compound, case, theory, remark, result
amorphous Ga-Zn oxide (Ga:Zn = 5:1), "O atom (bonded to 3 Ga; 3.70 Å from the defect) at interstitial H (charge -1; as a hydroxyl; nearest metals Ga at 2.4 Å, Zn at 2.5 Å, Zn at 2.5 Å, Ga at 2.6 Å and Ga at 2.7 Å)", LAK on r²SCAN geometries, such values missed their lab check; a learned potential made the glass; metals trap two of the electrons; includes a lasting rearrangement of the glass, C_Q (e²qQ/h) of ¹⁷O 4.95 MHz
"In-Ga-Zn oxide (amorphous, 5:1:6 metal atomic ratio)", "O atom (bonded to 2 In and 2 Zn; to 1 In and 3 Zn without the defect; 2.60 Å from the defect) at interstitial H (charge -1; as H on metal; nearest metals Zn at 1.7 Å, Zn at 1.9 Å, In at 2.3 Å, Zn at 2.5 Å and Zn at 3.1 Å)", DFT (r2SCAN), "such values missed their lab check; a learned potential made the glass; usually not the lowest form at this charge; includes a lasting rearrangement of the glass; the sign means little, as η is near 1", C_Q (e²qQ/h) of ¹⁷O -2.10 MHz; electric-field-gradient (EFG) asymmetry η 0.95
a-In-Ga-O (cation ratio In:Ga = 3:1), "O atom (bonded to 3 In at 2.09 to 2.10 Å), quenched structure 7, no defects", HSE06 on r²SCAN geometries, such values missed their lab check; a learned potential made the glass, C_Q (e²qQ/h) of ¹⁷O 3.92 MHz
a-In-Zn-O (cation ratio In:Zn = 5:1), "O atom (bonded to 3 In and 1 Zn; 3.67 Å from the defect) at an O vacancy holding one H (charge +1; as H on metal; the missing O was bonded to 4 In; nearest metals In at 2.0 Å, In at 2.4 Å, In at 2.4 Å, In at 2.9 Å and In at 3.4 Å)", LAK on r²SCAN geometries, such values missed their lab check; a learned potential made the glass, C_Q (e²qQ/h) of ¹⁷O 1.39 MHz